Formula	Symmetry	System	Method	Remark	Result	measured
SrGeN2	P21/c	-	LDA	-	electron effective mass 0.30 electron masses	-
Rh-Pt compound Rh3Pt13	Amm2	neutral platinum vacancy (VPt) (site 2 of 7), cell size N_atoms = 32	PBEsol	-	density of states within about 0.4 eV of the Fermi level 1.538 states/eV per atom	-
HfPt2S3Se3	P3m1	bismuth on the selenium site (BiSe) (site 2 of 3), 1 of 12 replaced	PBEsol	-	calculated gap between filled and empty levels 0.000 eV	-
FH3Mg8N4	R-3m	-	HSE06	-	median energy of the optical transitions 7.486 eV	-
Ag-Cu compound Ag4Cu	Pmmm	(110)-oriented surface, film 4.5 angstroms in thickness	PBEsol	-	work function 4.7 eV	-
Ni-Zn compound NiZn6	Cmcm	neutral zinc vacancy (VZn) (next to 2 Ni and 9 Zn), cell size N_atoms = 28	PBEsol	-	density of states within about 0.4 eV of the Fermi level 0.314 states/eV per atom	-
ordered MoVS2.5Te1.5	Cm	antimony on the tellurium site (Sb_Te) (site 3 of 3), 1 of 6 replaced	rVV10	-	substitution energy 0.4 eV	-
barium iridium oxide (BaIrO2)	Cmcm	-	PBEsol	-	formation energy -1.6 eV per atom	-
Sc-Co-Sn compound Sc5Co4Sn	P4/mmm	(110)-oriented surface, film 6.5 angstroms in thickness	r2SCAN	doubtful	work function 4.0 eV	-
Ag3Cu	P4/nmm	-	SevenNet-0 (machine-learned potential)	-	lowest optical phonon at the zone centre (negative if imaginary) 34.42 cm⁻¹	-
calcium silver zinc silicide (CaAgZnSi2)	I-4m2	-	PBEsol	-	density of states within about 0.4 eV of the Fermi level 0.199 states/eV per atom	-
Fe	Fm-3m	(001)-oriented surface, film 6.8 angstroms in thickness	MEAM (force field)	-	surface energy 2.3 J/m²	Fe (δ, Im-3m): mean surface energy 2.22 J/m² (high temperature, near melting point)